* bimolecular gas-phase abstraction step NH2 + Pt(CH3)2(CO)2 → NH3 + Pt(CH2)(CH3)(CO)2: PW6B95-D3(BJ)//ωB97X-D3(BJ) (remark: the same calculation in ωB97M-V missed its lab check on activation energies) activation enthalpy ΔH‡ at 298 K for the doublet pathway from isolated reactants 18.5 kJ/mol
* surface reaction HCHO_ads → CH2_ads + O_ads on Ir(111) with 2.9 × 10¹⁴ cm⁻² of preadsorbed PF3, lateral cell area: 1.03 nm²: r2SCAN+rVV10//rev-vdW-DF2 (remark: not checked against measurements; an adsorbed state may be short-lived) reaction energy E_rxn, non-interacting separate adsorbates -0.15 eV
* bare Ru(0001) surface, band of the rock of CH3 bonded to C (mixed with the twist of CH2 bonded to C and Zn; the highest in wavenumber of 4 such; one mode per cell) at the reacting site before the step ZnEt* → Zn* + Et* (earlier: ZnEt2 dissociates at its bond to Et), A_cell = 1.0 nm²: r2SCAN+rVV10 (remark: such values missed their lab check in r2SCAN+rVV10) harmonic frequency 1238 cm⁻¹, harmonic wavenumber after deuteration (H → D) 972 cm⁻¹
* reaction CoCp(CO)2* → Co(cyclo[CCHCHCHCH])(CO)2* + H* on Si-terminated CoSi2(111) precovered with 3.4 (Cp) per nm², lateral cell area: 1.49 nm²: harmonic transition-state theory on optB88-vdW//rev-vdW-DF2 (remark: the same calculation in rev-vdW-DF2 missed its lab check on clean surfaces' barriers; the barrier may be far too high, as the path may not begin at the reactant's lowest pose; the surface itself rearranges; the layer rearranges into a higher form than its reference, and a lower one may exist; the search may have missed a lower arrangement of the layer; may be too fast, as any rise to the separated fragments isn't counted) log10 of the forward rate constant in s⁻¹ at 200 °C -10.0, log10 of the forward rate constant in s⁻¹ at 300 °C -6.6, log10 of the forward rate constant in s⁻¹ at 400 °C -4.2, log10 of the probability of reaction per impinging gas molecule at 300 °C, provided the layer does not block it -16.8
* Al(Me-amd)(C2H5)2* → Al(Me-amd)(C2H5)* + C2H5* on the Al/Ru-terminated RuAl(110) surface, Me-amd: N,N'-dimethylacetamidinate: RPBE//rev-vdW-DF2 (remark: the reactant is unbound in this method, so this means little) reaction barrier measured from the adsorbed reactant 0.41 eV
* amorphous InZnO_x (In/Zn = 2/1), Zn atom (bonded to 4 O; to 5 O without the defect; 2.87 Å from the defect) at interstitial H (charge -1; as H on metal; nearest metals In at 1.8 Å, In at 2.0 Å, Zn at 2.9 Å, Zn at 3.1 Å and In at 3.4 Å): r²SCAN (remark: not checked against measurements; a learned potential made the glass; usually not the lowest form at this charge; without the cell's charged background, about 0.2 eV higher per unit of positive charge; with the core hole its sign may differ) initial-state Zn 1s binding energy relative to the average for zinc in the defect-free film 0.17 eV, defect-induced initial-state shift in the Zn 1s binding energy of the same atom -0.05 eV
* GaN(10-10), with one F on each top Ga and one H on each top N, surface Ga atom (bonded to 3 N, and to O of the adsorbate; 1.6 Å below the adsorbate-free surface's top heavy atom) beside reacted MoO2Cl2 (turned into Cl2FMoO2 (with F from the slab, on F and Ga)), surface coverage 1.01 nm⁻²: PBEsol ΔSCF on r2SCAN+rVV10 geometries (remark: its lab check passed, but had no case like this; its calibration, in a metal, may not carry over; other products may be lower) binding energy Eb of the gallium 2p3/2 level with respect to the vacuum level of the surface without adsorbates (calibrated to one measured line) 1123.59 eV
* Li diffusion along the Σ5 (210)[001] symmetric tilt grain boundary in fcc Rh: RPBE (remark: the same calculation in r2SCAN missed its lab check) diffusion activation energy along [001], including any defect formation 1.35 eV, diffusion activation energy along [1-20], including any defect formation 1.75 eV, activation energy in the easiest direction minus the bulk value -1.88 eV, lowest grain-boundary diffusion activation energy relative to bulk, including the segregation energy -2.12 eV
* metal-insulator-metal stack (amorphous Ta2O5, TiN(001) electrodes, O excess of 5.2 atoms/nm²), Ta atom (bonded to 5 O at 1.83 to 2.14 Å; 2.4 Å from the defect's centre; 3.3 Å into the amorphous Ta2O5 from the electrode's outer plane) at an O vacancy (1.9 Å into the amorphous Ta2O5 from the electrode's outer plane) in a stack: PBEsol ΔSCF on r2SCAN geometries (remark: atoms' shifts narrowly missed their lab check; one small model of the interface; a lower structure may be missing) ΔBE (Ta 4f, same atom, with defect minus without) 0.08 eV, Ta 4f initial-state shift referenced to the same atom without the defect -0.02 eV, final-state contribution to the Ta 4f core-level shift relative to the same atom without the defect 0.10 eV
* parallel-stacked bilayer CaI2 sliding from AbC AbC to AbC BcA, site letters run upward through the stack, cations lowercase and anions uppercase: rev-vdW-DF2 (remark: not checked against measurements; sensitive to the choice of valence shells) interlayer binding energy per unit area in AbC AbC stacking 11.07 meV/Å^2, interlayer slip barrier from AbC AbC stacking 19.47 meV per unit cell, sliding barrier per area out of AbC AbC stacking 1.130 meV/Å^2, sliding barrier out of AbC BcA stacking 14.03 meV per unit cell, maximum lateral shear stress between the layers, starting from AbC AbC stacking 215 MPa
* non-crystalline In–Ga–Zn oxide with [In]:[Ga]:[Zn] = 4:1:1, Ga atom (with a share of the trapped electrons; neighbours O at 1.91, 1.92 and 1.95 Å; nearest metal In at 2.82 Å; 2.52 Å from the defect) at an O vacancy holding one H (charge -1; as H on metal; the missing O was bonded to 2 In, 1 Ga and 1 Zn; nearest metals Zn at 2.0 Å, In at 2.2 Å, In at 2.3 Å, Ga at 2.5 Å and Ga at 3.3 Å): r²SCAN (remark: such values missed their lab check; a learned potential made the glass; it may ionize in a larger cell; metals trap two of the electrons, and in HSE06 such forms are almost never as stable as charge +1; the sign means little, as η is near 1) ⁷¹Ga quadrupole coupling constant (C_Q) 13.2 MHz, EFG asymmetry parameter η 0.84
* single Au adatom at an A step (with a square microfacet) of Ag(111): transition-state theory on r2SCAN+rVV10 (remark: this method missed its lab check on barriers) per-path rate constant for hopping along the foot of the step at 25 °C 2.1e+06 s⁻¹, per-path rate constant for hopping along the foot of the step at 100 °C 3.4e+07 s⁻¹, per-path rate constant for hopping along the foot of the step at 250 °C 8.1e+08 s⁻¹, per-path rate constant for hopping along the foot of the step at 400 °C 4.7e+09 s⁻¹
* gaseous NbCl5(NHMe2), name: pentachloro(dimethylamine)niobium: binary-encounter-Bethe (BEB) theory on Hartree-Fock orbitals with an ωB97M-V threshold (remark: not checked against measurements) maximum total electron ionization cross section σ_max 26.0 Å², energy of the electron-impact ionisation cross-section maximum 74 eV
* bare InAs(110), recoil ejection of As from the surface, kick along the outward normal to the As atom, which has 3 As-In bonds to the surface and is outermost, 1.57 nm² cell at 0 K, one trajectory after a recoil of 6.863 eV: r2SCAN molecular dynamics E⊥(As) at t = 13.93 fs 6.07 eV, E⊥(As) at t = 25.8 fs 4.81 eV, E⊥(As) at t = 42.39 fs 3.20 eV, E⊥(As) at t = 62.58 fs 2.12 eV, E⊥(As) at t = 86.14 fs 1.47 eV, E⊥(As) at t = 112.88 fs 1.09 eV
* non-crystalline In–Ga–Zn oxide with [In]:[Ga]:[Zn] = 2:1:3, In atom (bonded to 5 O; 3.77 Å from the defect) at interstitial H (charge +1; as a hydroxyl; nearest metals Zn at 2.4 Å, Zn at 2.4 Å, In at 2.5 Å, In at 2.6 Å and In at 2.7 Å): LAK on r2SCAN geometries (remark: such values missed their lab check, which had only other elements; a learned potential made the glass; the sign means little, as η is near 1) quadrupole coupling constant C_Q of ¹¹⁵In -217 MHz
* ordered Hf0.5Zr0.5O2 (Pc), substitutional Ag on the Hf site, polar orthorhombic phase, Hf and Zr in alternate (001) planes, charge +1, spin 1, about C1 symmetry, nucleus: Ag with 5 O at 1.98 to 2.52 Å, part of the defect, 2.52 Å from the atom with the most spin: PBEsol on HSE06 geometries (remark: a lower, rearranged state exists) net spin within the atom's Voronoi cell 0.119 electrons
* interstitial O near the interface of Al2O3 on Ge(001), 0.1 Å into the amorphous Al2O3 from interface 2, the lower (001) face of Ge against Al2O3, bonded to 1 Al + 2 Ge at charge 0, bonded to 2 Ge at charge -2: HSE (remark: one site in one model; includes a wider rearrangement of the stack; its rebonding leaves an atom further out short of a bond; the defect moves or rebonds away from this site; not converged with the cell's size; this method missed its lab check) Hubbard U of the defect level, U_eff, with q = -1 as the middle charge state -1.45 eV
* beta-gallium oxide, Mg-Mg pair (Mg(Ga)–Mg(Ga)), charge 0, spin 1, on the Ga site with 4 O at a mean 1.84 Å and the Ga site with 6 O at a mean 2.00 Å, about C1 symmetry, nucleus: O with 2 Ga at 1.90 to 2.05 Å and 1 Mg at 1.99 Å, 3.17 Å from the atom with the most spin: DD-PBE0 on HSE06 geometries ¹⁷O isotropic hyperfine coupling constant -33.9 MHz, ¹⁷O anisotropic HFCC A_aniso (A∥ = A_iso + 2A_aniso) -55.6 MHz, oxygen-17 quadrupole coupling constant (QCC) -10.3 MHz, net spin within the atom's Voronoi cell 0.713 electrons
* Mn-substituted InGaZnO4 (R3m, 11.1% of the Zn sublattice, 1.4×10²¹ cm⁻³), periodically doped crystal, Ga and Zn segregated by layer, neutral dopants, cell held at the pristine r2SCAN size and shape, no spin-orbit interaction: HSE06 on r2SCAN geometries (remark: not checked against measurements; the valence band edge is ill-defined) computed mean energy of the third-lowest majority-spin impurity band in the gap above the valence band edge 1.43 eV, computed bottom of the third-lowest majority-spin impurity band in the gap (above the valence band edge) 1.42 eV, computed top of the third-lowest majority-spin impurity band in the gap (above the valence band edge) 1.46 eV, occupancy of the 3rd-lowest majority-spin in-gap impurity band 100 %, share on Mn of the third-lowest majority-spin impurity band in the gap 62 %, share on Mn's neighbors of the third-lowest majority-spin impurity band in the gap 22 %
* 0.5 ML O(3-fold hollow)/W(110)-(2×1), Cl atom (in Cl3Ti; bonded to Ti, and to W of the surface) of the adsorbed product of the step TiCl4 → TiCl3* + Cl*, surface coverage 0.88 nm⁻²: RPBE ΔSCF on r2SCAN+rVV10 geometries (remark: not checked against measurements; the product may have lower forms) Cl 2p3/2 binding energy shift relative to Cl bonded to Ti in gas-phase TiCl4 (work function of the adsorbate-free surface added) -2.08 eV
* (101) surface of α-cristobalite SiO2 with 4.9 Q³ silanols/nm², band of the bend of OH bonded to Si (the 2nd highest in wavenumber of 3 such; one mode per cell) at the reacting site before the step Mg-O-H* + HfCl4 → Mg-O-HfCl3* + HCl (earlier: MgCp2 binds at O-H and loses Cp as CpH, then H2O replaces the grafted group's Cp with OH, releasing CpH), A_cell = 1.6 nm²: GGA-PBEsol (remark: such values missed their lab check in r2SCAN+rVV10; other bonds also changed, which the equation doesn't show) harmonic frequency 1007 cm⁻¹
* subsurface interstitial N under the Si/Ti-terminated C54-TiSi2(131) surface, axes a < b < c, the most weakly bound atom of an adsorbed layer of 9.5 N atoms/nm² (7 per cell), with the others left on the surface, most stable site up to 2.15 Å deep: BEEF-vdW on rescaled rev-vdW-DF2 geometries (remark: the same calculation in rev-vdW-DF2 missed its lab check on pure metals; the layer reconstructs the surface, and other reconstructions may be lower) ΔE relative to on-surface N -0.25 eV
* reaction TiI4* → TiI3* + I* on Al-terminated γ-TiAl(110) precovered with 3.7 CH3CH(CH2)CH3 per nm², lateral cell area: 1.37 nm²: harmonic transition-state theory on RPBE//rev-vdW-DF2 (remark: the surface itself rearranges; the layer rearranges into a higher form than its reference, and a lower one may exist; may include a further rebuilding of the surface; may be too fast, as any rise to the separated fragments isn't counted; DFT didn't follow the whole path) log10 of the probability of reaction per impinging gas molecule at 300 °C, provided the layer does not block it -39.0
* 4H-silicon carbide, Sc-P pair (Sc(Si)–P(C)), on the quasi-cubic site of C and the quasi-cubic site of Si, net spin 1 μB at charge +1 and 0 μB at charge 0: DD-r2SCAN (remark: such values missed their lab check) PL FWHM (0 K, electron capture, initial charge +1) 0.42 eV
* bare (110) surface of InP, band of the antisymmetric N-C stretch of CH3 bonded to N (one mode per cell) at the reacting site after the step SiMe3(NMe2) → SiMe3* + NMe2*, A_cell = 1.5 nm²: rev-vdW-DF2 (remark: the product may have lower forms) average bond length for the stretching mode 1.449 Å
* C substituting for Si at the coincidence interface of Si-terminated CoSi2(111) with Ti(0001), one solute atom per 0.86 nm², matched at 7:12 surface cells, rotated by 10.9°, Ti strained by -2.2% and -2.2%: RPBE (remark: the same calculation in r2SCAN missed its lab check; an idealized interface, with no sites tried inside the Ti; the partner has distorted; the fracture surfaces are metastable; the interface was relaxed in a higher electronic state; a lower, rearranged form isn't counted; the conductor would break within itself first) change in ideal work of separation per segregant atom, Rice-Wang thermodynamic model, segregant on the Ti fracture surface (negative if embrittling) -0.04 eV
* GeSe2 glass, reaction Ge-Se + H2 → Ge-H + H-Se of one molecule with one Ge-Se bond, after reaction at a typical 2.38 Å bond between the Ge under attack (4 Se neighbors) and the leaving Se (2 Ge neighbors, bond angle 80°): r2SCAN+rVV10 (remark: a learned potential made the glass) net atomic charge on the attacked Ge (Bader) 1.10 e, atoms-in-molecules (AIM) net charge of the leaving selenium -0.19 e, AIM charge on the attacking hydrogen atom from the reactant molecule -0.27 e, Bader charge of the transferred hydrogen -0.02 e
* Sb_Si at the coincidence interface of tetragonal MoSi2(110) with elemental Ru(0001), areal solute density 1/1.24 nm⁻², commensurate 7:19 surface cells, θ = 4.2°, ε(Ru) = 1.6%, 1.3%: r²SCAN (remark: this method missed its lab check; an idealized interface, with no sites tried inside the Ru; the conductor would break within itself first) Rice-Wang change in work of separation per solute atom, solute on the MoSi2 fracture surface (negative if embrittling) -2.09 eV, W_sep(segregated) − W_sep(clean) per unit area, solute on the MoSi2 fracture surface -0.27 J/m2
* diamond (carbon), Be-Be pair (Be(C)–Be(C)), q = +1, S = 1/2, approximate Cs symmetry: PBEsol on HSE06 geometries summed spin population Σρ(Be) 0.09 electrons, summed spin population Σρ(C) 0.91 electrons
* layered hexagonal (held flat) ZnO with Ca on 25% of the cation sites, clamped to the wurtzite phase's (0001) plane at +1% biaxial strain, one quasi-random Zn36Ca12O48 cell: LDA (remark: not checked against measurements) a-axis length 3.357 Å, c-axis lattice parameter 4.723 Å
* gaseous SeCl(NiPr2), name: chloro(diisopropylamido)selenium: r2SCAN-D4//ωB97X-D3(BJ) (remark: not checked against measurements; the ion is at best metastable) AIE 7.61 eV
* wurtzite AlN (P63mc), C on N's site next to S on N's site, charge 0, Cs symmetry: PBEsol at r2SCAN's lattice average distance between the defect C atom and 4 neighboring Al atoms 1.897 Å